First-principles data

[HSE06 + Boltzmann transport with a constant mean free path] RhNbP [Pnma], r2SCAN structure, axes b < a < c (remark: the same calculation in r2SCAN missed its lab check): 1/(e·abs(mean RH)) at 295 K = 2.42 ×10²² cm⁻³, μH(295 K) per nm of mean free path = 1.48 cm²/(V s)
[PBEsol ΔSCF on r2SCAN geometries] aluminum arsenide, oxygen substituting for arsenic, charge +1, atom: As with 4 Al at 2.39 to 2.49 Å, 4.6 Å from the defect (remark: such values missed their lab check): change in arsenic 3d binding energy from its perfect-crystal value = 0.46 eV
[ωB97M-V//ωB97X-D3(BJ)] gaseous SnF3(PMe3), name: trifluoro(trimethylphosphine)tin (remark: not checked against measurements): adiabatic ionization energy (AIE) with the cation as a loose complex of fragments = 4.87 eV
[DD-r2SCAN + one-dimensional multiphonon theory with HSE06 coupling] monoclinic hafnia [P2_1/c], phosphorus substituting for hafnium, net spin 0 μB at charge +1 and 1 μB at charge 0, in a metastable form at charge 0 (remark: one charge is never the lowest (negative U); from an extrapolated curve; near or past the s-wave limit, so it only shows fast capture; such values missed their lab check badly, and real capture can be far faster): electron trapping cross-section at room temperature, direct multiphonon mechanism, trap charge +1 before capture = 9.5e-13 cm²
[PBE0-D3(BJ)] gas-phase reaction NbF4(OEt) → NbF4 + OEt: r(Nb-O), leaving ligand, reactant geometry = 1.808 Å, Wiberg-Mayer bond order to the leaving group (total) = 1.17, relaxed stretching force constant of the bond being broken = 474 N/m, QTAIM charge of the leaving ligand in the reactant = -0.44 e, electronic bond dissociation energy without fragment relaxation = 479 kJ/mol
[transition-state theory with Eckart tunneling on ωB97M-V//ωB97X-D3(BJ)] the gas-phase reaction CoCp2 + Si(NH2)4 → Co(NHSi(NH2)3)Cp + CpH, second reactant: a molecular model of an amino group; surface modeled: silicon nitride (remark: not checked against measurements; another of the model's groups binds in the highest saddle, which may lie too low; needs a change of spin, so may be far slower): log10 of the high-pressure-limit rate constant (cm³ molecule⁻¹ s⁻¹) at 100 °C on the quartet surface = -26.4, log10 of the high-pressure-limit rate constant (cm³ molecule⁻¹ s⁻¹) at 200 °C on the quartet surface = -23.8, log10 of the high-pressure-limit rate constant (cm³ molecule⁻¹ s⁻¹) at 300 °C on the quartet surface = -22.2, log10 of the high-pressure-limit rate constant (cm³ molecule⁻¹ s⁻¹) at 400 °C on the quartet surface = -20.9
[PBEsol ΔSCF on r2SCAN+rVV10 geometries] adsorbate-free CoSi2(111) cut to expose an intact Si-Co-Si sandwich layer, F atom (bonded to Si; one of 2 alike) of intact adsorbed SiF2, coverage 0.91 per nm² (remark: not checked against measurements): F 1s binding energy shift relative to F bonded to Si in gas-phase SiF2 (work function of the adsorbate-free surface added) = -2.33 eV
[BEEF-vdW on rev-vdW-DF2 geometries] unmodified gold (111), ordered monolayer of the thiol C6HF5S (R-SH → RS* + ½ H2, R = pentafluorophenyl), 2.75 molecules per nm², 1 per cell (remark: not checked against measurements; without the herringbone reconstruction): substrate work function before coating = 5.37 eV
[hybrid DFT (HSE06)] aluminum nitride, nitrogen self-interstitial, charge 0, spin 1/2, about Cs symmetry, nucleus: Al with 4 N at 1.84 to 1.87 Å, 1.84 Å from the atom with the most spin: ²⁷Al nuclear quadrupole coupling constant (NQCC) = 5.52 MHz, quadrupole asymmetry parameter = 0.40, Voronoi spin population of the atom = 0.009 electrons, l = 0 projected spin population in the atom's PAW sphere = -0.002 electrons, p contribution to the site's PAW-sphere spin magnetisation = -0.004 electrons, d-projected spin magnetization within the atom's PAW sphere = 0.005 electrons
[DFT (r2SCAN)] indium zinc oxide (amorphous, 1 In per 3 Zn), In atom (with a share of the trapped electrons; neighbours O at 2.17, 2.18, 2.18 and 2.28 Å; nearest metal Zn at 2.86 Å; 1.93 Å from the defect) at an O vacancy (charge 0; the missing O was bonded to 2 In and 2 Zn; nearest metals Zn at 1.6 Å, Zn at 1.8 Å, In at 1.9 Å, In at 2.8 Å and Zn at 2.9 Å) (remark: a learned potential made the glass): sphere-projected s population difference for the same atom (defective minus defect-free) = 0.07
[PBE0-D3(BJ)] gas-phase reaction NbCl4(SH) → NbCl4 + SH: r(Nb-S), leaving ligand, reactant geometry = 2.367 Å, Wiberg-Mayer bond order to the leaving group (total) = 1.12, relaxed stretching force constant of the bond being broken = 208 N/m, QTAIM charge of the leaving ligand in the reactant = -0.34 e, electronic bond dissociation energy without fragment relaxation = 292 kJ/mol
[PBEsol + Boltzmann transport with a constant mean free path] CaNi2P2 [I4/mmm], r2SCAN structure (remark: the same calculation in r2SCAN missed its lab check): 1/(e·abs(mean RH)) at 295 K = 24.4 ×10²² cm⁻³, μH(295 K) per nm of mean free path = 0.209 cm²/(V s)
[r2SCAN-D4//ωB97X-D3(BJ)] CuCl···CH3CH2I precursor complex on the gas-phase oxidative-addition pathway to Cu(C2H5)ClI, singlet (remark: not checked against measurements): enthalpy at 298 K with respect to the infinitely separated reactants = -141.0 kJ/mol
[ωB97M-V//ωB97X-D3(BJ)] the gas-phase dissociative electron attachment e⁻ + CoCl2(NMe3) → CoCl2⁻ + NMe3 (remark: not checked against measurements): 0 K thermochemical limit for the reaction = -1.23 eV
[LAK + defect scattering theory] tantalum metal [Im-3m], zirconium on a lattice site (remark: spin-orbit coupling would change it): residual resistivity per atomic percent in the dilute limit = 1.26 μΩ cm per at.%
[scalar-relativistic ωB97M-V] isolated neutral Lu–Ir atom pair, lowest electronic state found, relative to the separate atoms (remark: not checked against measurements): interaction potential at an internuclear distance of 0.45 Å = 7246.9 eV, interaction potential at an internuclear distance of 0.5 Å = 5092.5 eV, interaction potential at an internuclear distance of 0.6 Å = 2577.4 eV, interaction potential at an internuclear distance of 0.7 Å = 1388.6 eV, interaction potential at an internuclear distance of 0.8 Å = 782.8 eV, interaction potential at an internuclear distance of 0.9 Å = 452.2 eV